Crystal; System; Functional; Remark; Result
clean Si(111)-2×2 with adatoms; "reaction SiH4(g) → SiH3* + H* (dissociative adsorption; SiH3 goes to the Si rest atom and H to the Si adatom) at an adatom and the nearest rest atom (bare Si and bare Si), 1.54 nm² cell"; transition-state theory on HSE06-D3(BJ)//r2SCAN+rVV10; r2SCAN+rVV10 missed its lab check on barriers; "log₁₀ of the first-order rate constant for reaction from the adsorbed state, in s⁻¹, at 800 °C 8.0; log₁₀ of the first-order rate constant for reaction from the adsorbed state, in s⁻¹, at 1000 °C 8.5"
H-covered Si(001)-2×1, with its top layer of Ge; reaction H* + H* → H2(g) (recombinative desorption) with one atom from each of two neighbouring top atoms that aren't dimerised (GeH-H and GeH-H), A = 2.36 nm² per surface cell; transition-state theory on HSE06-D3(BJ)//r2SCAN+rVV10 with a CCSD(T) cluster correction; "r2SCAN+rVV10 missed its lab check on barriers; a lower path may exist"; "log10 of the rate constant in s⁻¹ at 400 °C -3.5; log10 of the rate constant in s⁻¹ at 600 °C 0.6; log10 of the rate constant in s⁻¹ at 800 °C 3.1; log10 of the rate constant in s⁻¹ at 1000 °C 4.9"
alpha-cristobalite SiO₂ (101) surface, single silanol coverage 4.9 /nm²; "reaction O-Hf(NEtMe)3* → O-HfH(NEtMe)2* + MeN=CHMe (β-hydride elimination; following O-H* + Hf(NEtMe)4 → O-Hf(NEtMe)3* + HNEtMe; the grafted Hf is bonded to one O and one OH of the surface), A = 1.63 nm² per surface cell"; transition-state theory on ωB97M-V//r2SCAN+rVV10; "not checked against measurements; the products lie above the transition state; the saddle may be that of another motion"; "log10 of the rate constant in s⁻¹ at 100 °C -8.3; log10 of the rate constant in s⁻¹ at 200 °C -3.8; log10 of the rate constant in s⁻¹ at 300 °C -0.9; log10 of the rate constant in s⁻¹ at 400 °C 1.2"